Simulation summary

CaNiSn2 (space group P21/m) / r2SCAN meta-GGA / unsigned quadrupole coupling constant (QCC) of Ni: 8.21 MHz / max. NQR freq. (Ni): 4.23 MHz
Cs2Pt(CN)4Cl2 (space group C2/c) / r2SCAN meta-GGA / unsigned quadrupole coupling constant (QCC) of Cl: 62.4 MHz / max. NQR freq. (Cl): 31.2 MHz